Simulation summary

NH₄Be(NH₃)F₃·NH₃ [P2₁2₁2₁, No. 19] / r²SCAN+rVV10 / number of electrons in occupied 2p states per N atom 4.3 / barycentre of the filled part of the N 2p band referenced to the valence band edge E_v -4.64 eV / number of electrons in occupied 1s states per H atom 0.5 / barycentre of the filled part of the H 1s band referenced to the valence band edge E_v -5.82 eV / number of electrons in occupied 2p states per F atom 5.7 / barycentre of the filled part of the F 2p band referenced to the valence band edge E_v -2.59 eV